Calculated properties

- La2YAlO6 [R-3]: SevenNet-0 (machine-learned potential) VRH shear modulus G 48.76 GPa, E_VRH 130.3 GPa, C11 235.6 GPa, C12 104.5 GPa, C13 73.60 GPa, C33 218.9 GPa
- MnAl2 [P4/mmm]: PET-OMat-S (machine-learned potential) VRH shear modulus G 68.51 GPa, E_VRH 165.8 GPa, C11 229.6 GPa, C12 3.59 GPa, C13 35.59 GPa, C33 256.1 GPa
- TlNiGaF6 [P312]: PBEsol VRH shear modulus G 16.27 GPa, E_VRH 43.54 GPa, C11 84.36 GPa, C12 44.54 GPa, C13 29.49 GPa, C33 49.89 GPa
- URhSn5 [P4/mmm]: PET-OMat-S (machine-learned potential) VRH shear modulus G 21.79 GPa, E_VRH 59.14 GPa, C11 98.43 GPa, C12 58.51 GPa, C13 51.07 GPa, C33 101.3 GPa
- Mn3Co4Sn [P4/mmm]: SevenNet-l3i5 (machine-learned potential) VRH shear modulus G 68.53 GPa, E_VRH 169.2 GPa, C11 165.4 GPa, C12 77.84 GPa, C13 81.55 GPa, C33 145.4 GPa
- Rb3BiAs6Se12 [P-3]: PET-OMat-S (machine-learned potential) VRH shear modulus G 7.21 GPa, E_VRH 17.77 GPa, C11 26.38 GPa, C12 4.72 GPa, C13 5.89 GPa, C33 16.05 GPa
- MnGe2O5 [P-1]: MACE-MPA-0 (machine-learned potential) (remark: not the ground state) VRH shear modulus G 63.13 GPa, E_VRH 161.6 GPa, ν (Hill average) 0.280, aggregate compressional wave velocity VP 6.309 km s⁻¹, shear sound speed (polycrystalline) 3.487 km s⁻¹, θD from elastic constants 517.0 K
- NiAgAl2 [Fm-3m]: PET-OMat-S (machine-learned potential) VRH shear modulus G 35.19 GPa, E_VRH 96.70 GPa, C11 148.0 GPa, C12 117.5 GPa, C44 60.96 GPa, ν (Hill average) 0.374
- CdHgZn4Se6 [P3m1]: PBEsol VRH shear modulus G 21.48 GPa, E_VRH 57.43 GPa, C11 85.78 GPa, C12 44.51 GPa, C13 39.00 GPa
- Al4P3Bi [I-42m]: SOGGA11 VRH shear modulus G 34.23 GPa, E_VRH 89.23 GPa, C11 107.0 GPa, C12 59.86 GPa, C13 60.71 GPa
- Ti3Co2Cu [P-3m1]: EAM (force field) VRH shear modulus G 31.16 GPa, E_VRH 86.26 GPa, C11 212.1 GPa, C12 94.37 GPa, C13 66.52 GPa, C33 239.8 GPa
- CaMgSn2O6 [Pmn21]: MACE-MPA-0 (machine-learned potential) VRH shear modulus G 79.60 GPa, E_VRH 203.3 GPa, ν (Hill average) 0.277, aggregate compressional wave velocity VP 6.868 km s⁻¹, shear sound speed (polycrystalline) 3.813 km s⁻¹, θD from elastic constants 551.3 K
- Hg2MgO3 [Cmc21]: PBEsol VRH shear modulus G 11.99 GPa, E_VRH 34.61 GPa, ν (Hill average) 0.443, aggregate compressional wave velocity VP 3.705 km s⁻¹, shear sound speed (polycrystalline) 1.188 km s⁻¹, θD from elastic constants 161.8 K
- TiPdSi [Pnma]: HSE06 VRH shear modulus G 98.39 GPa, E_VRH 250.3 GPa, ν (Hill average) 0.272, aggregate compressional wave velocity VP 6.734 km s⁻¹, shear sound speed (polycrystalline) 3.768 km s⁻¹, θD from elastic constants 511.3 K
- K2InGaSb2 [Cm]: r2SCAN VRH shear modulus G 9.41 GPa, E_VRH 24.86 GPa, ν (Hill average) 0.321, aggregate compressional wave velocity VP 2.962 km s⁻¹, shear sound speed (polycrystalline) 1.522 km s⁻¹
- Cd2Hg2STe3 [R3m]: SevenNet-l3i5 (machine-learned potential) VRH shear modulus G 12.04 GPa, E_VRH 32.40 GPa, C11 54.61 GPa, C12 27.09 GPa, C13 22.51 GPa, C33 60.18 GPa
- CaNiCl4 [I4/mcm]: MACE-MPA-0 (machine-learned potential) VRH shear modulus G 7.02 GPa, E_VRH 19.74 GPa, C11 43.06 GPa, C12 31.74 GPa, C13 24.46 GPa, C33 71.18 GPa
- RbLiZnS2 [I-4m2]: r2SCAN VRH shear modulus G 21.76 GPa, E_VRH 53.74 GPa, C11 82.65 GPa, C12 10.47 GPa, C13 17.09 GPa
- CoAg6Al [P4/mmm]: EAM (force field) (remark: not the ground state) VRH shear modulus G 38.43 GPa, E_VRH 103.4 GPa, C11 142.6 GPa, C12 96.79 GPa, C13 96.68 GPa, C33 139.1 GPa
- TiGa3 [Pm-3m]: MACE-MPA-0 (machine-learned potential) VRH shear modulus G 47.90 GPa, E_VRH 125.1 GPa, C11 170.9 GPa, C12 75.39 GPa, C44 48.01 GPa, ν (Hill average) 0.306
- Ag2Cu4Al [Imm2]: PET-OMAD-S (machine-learned potential) VRH shear modulus G 34.76 GPa, E_VRH 95.74 GPa, ν (Hill average) 0.377, aggregate compressional wave velocity VP 4.467 km s⁻¹, shear sound speed (polycrystalline) 1.984 km s⁻¹, θD from elastic constants 281.0 K
- SiSeS [P-4m2]: rev-vdW-DF2 VRH shear modulus G 17.86 GPa, E_VRH 45.52 GPa, C11 154.5 GPa, C12 -4.42 GPa, C13 11.72 GPa
- MoNi2Ga [P4/mmm]: PET-OMat-S (machine-learned potential) VRH shear modulus G 78.94 GPa, E_VRH 208.1 GPa, C11 303.2 GPa, C12 116.8 GPa, C13 160.4 GPa, C33 234.8 GPa
- Ga5P2As2Sb [R3m]: GFN1-xTB (tight binding) VRH shear modulus G 26.83 GPa, E_VRH 70.14 GPa, C11 98.50 GPa, C12 47.40 GPa, C13 33.85 GPa, C33 118.4 GPa
- MgAl2HfO6 [R3]: PBEsol VRH shear modulus G 104.1 GPa, E_VRH 264.0 GPa, C11 375.3 GPa, C12 165.6 GPa, C13 97.12 GPa
- ScInAl2O6 [Cm]: PBEsol VRH shear modulus G 42.02 GPa, E_VRH 116.7 GPa, ν (Hill average) 0.388, aggregate compressional wave velocity VP 6.895 km s⁻¹, shear sound speed (polycrystalline) 2.946 km s⁻¹
- BaMgPF [P4/nmm]: rev-vdW-DF2 VRH shear modulus G 30.51 GPa, E_VRH 76.16 GPa, C11 106.8 GPa, C12 18.90 GPa, C13 34.65 GPa
- Fe3Co2Pt6Ni [Amm2]: PET-OMat-S (machine-learned potential) VRH shear modulus G 123.2 GPa, E_VRH 272.1 GPa, ν (Hill average) 0.105, aggregate compressional wave velocity VP 4.183 km s⁻¹, shear sound speed (polycrystalline) 2.780 km s⁻¹, θD from elastic constants 383.5 K
- ZnNiPd6 [P4/mmm]: MACE-MPA-0 (machine-learned potential) VRH shear modulus G 51.84 GPa, E_VRH 139.6 GPa, C11 189.2 GPa, C12 131.8 GPa, C13 134.0 GPa, C33 184.1 GPa
- TaHf6 [I4/mmm]: PET-MAD-S 1.6 (machine-learned potential) VRH shear modulus G 34.09 GPa, E_VRH 90.16 GPa, C11 143.9 GPa, C12 54.19 GPa, C13 73.01 GPa, C33 88.98 GPa
- Na4WO5 [I4]: SevenNet-l3i5 (machine-learned potential) VRH shear modulus G 23.27 GPa, E_VRH 58.77 GPa, C11 87.76 GPa, C12 29.10 GPa, C13 37.25 GPa, C33 36.03 GPa
- CdIrF6 [R-3], same cell size and shape as HgIrF6: SevenNet-0 (machine-learned potential) VRH shear modulus G 10.66 GPa, E_VRH 24.81 GPa, C11 20.30 GPa, C12 -1.31 GPa, C13 15.60 GPa, C33 48.37 GPa